Simulation summary

Task: estimate the PBEsol result for HfTiVTa2C5 (space group Pm, #6) (under biaxial strain of +2.4% in the (001) plane).
Answer: DOS within ~0.4 eV of EF 0.332 states/eV per atom, elastic strain energy 21.10 meV atom⁻¹ and mean in-plane stress σ∥ (positive = tensile) 12.86 GPa

Task: estimate the LDA (VWN) result for Cu2ZnGeSTe3 (space group Amm2, #38).
Answer: DOS within ~0.4 eV of EF 0.364 states/eV per atom

Task: estimate the PBEsol result for Al3Se3S (space group R-3m, #166).
Answer: DOS within ~0.4 eV of EF 0.258 states/eV per atom, Voigt–Reuss–Hill shear modulus 19.22 GPa, E_VRH 52.94 GPa, stiffness matrix element C11 100.5 GPa, stiffness matrix element C12 55.55 GPa and stiffness matrix element C13 53.48 GPa

Task: estimate the optPBE-vdW result for In4SeS (space group P-3m1).
Answer: DOS within ~0.4 eV of EF 0.288 states/eV per atom

Q: What does HISS give for VTeS (space group P2/m) (spins alternating (010) planes)?
A: The DOS within ~0.4 eV of EF is 0.183 states/eV per atom, the near-EF spin polarization is 19.26 % and the largest atomic spin magnetic moment is 1.736 Bohr magnetons.

Task: estimate the AM05 result for CrNbCN (space group P4/mmm, #123).
Answer: DOS within ~0.4 eV of EF 0.402 states/eV per atom and largest atomic spin magnetic moment 2.011 Bohr magnetons

Task: estimate the r2SCAN result for Zr6GeBi2 (space group P-62m, #189) (P-62m site ordering, fraction of unlike pairs = 42%).
Answer: DOS within ~0.4 eV of EF 0.541 states/eV per atom and energy difference ΔE with respect to the P-62m arrangement having 50% dissimilar-atom pairs 112.0 meV atom⁻¹

Q: What does r2SCAN give for PuB2C (space group R-3m, #166) (under biaxial strain of +3% in the (10-10) plane)?
A: The DOS within ~0.4 eV of EF is 0.643 states/eV per atom, the near-EF spin polarization is 66.31 % and the largest atomic spin magnetic moment is 4.439 Bohr magnetons.

Task: estimate the HLE17 result for W2Re3S6Se4 (space group Cm, #8) (P = 2 GPa).
Answer: DOS within ~0.4 eV of EF 0.391 states/eV per atom

Task: estimate the r2SCAN result for PdAgCuO4 (space group Imma, #74) (under biaxial strain of +0.5% in the (001) plane).
Answer: DOS within ~0.4 eV of EF 0.440 states/eV per atom, elastic strain energy 0.177 meV atom⁻¹ and mean in-plane stress σ∥ (positive = tensile) 0.656 GPa

Q: What does r²SCAN+SOC give for Mo5Ge3 (space group I4/mcm, #140) (ε_[001] = +1.5%, uniaxial)?
A: The DOS within ~0.4 eV of EF is 0.656 states/eV per atom.

Task: estimate the optB86b-vdW result for C20H20F6O4PS12 (space group P-1, #2) (P = 6 GPa).
Answer: DOS within ~0.4 eV of EF 0.054 states/eV per atom

Task: estimate the PBEsol result for Fe12NiPd3 (space group Pm-3m, #221) (keeping the Fe12Co3Ni lattice).
Answer: DOS within ~0.4 eV of EF 1.150 states/eV per atom, near-EF spin polarization -44.66 % and largest atomic spin magnetic moment 2.667 Bohr magnetons

Q: What does r²SCAN-L give for Co2PtPd (space group P4/mmm) (no spin)?
A: The DOS within ~0.4 eV of EF is 2.162 states/eV per atom.

Q: What does r2SCAN give for URe2 (space group P63/mmc) (+3% uniaxial strain along [0001])?
A: The DOS within ~0.4 eV of EF is 1.639 states/eV per atom and the tension-positive uniaxial stress is 5.024 GPa.

Q: What does PBEsol give for Sn2P3O10 (space group Cm, #8) (remark: doubtful: the average over energy may be far from the value at the Fermi level itself, and can even change the other way)?
A: The DOS within ~0.4 eV of EF is 0.217 states/eV per atom.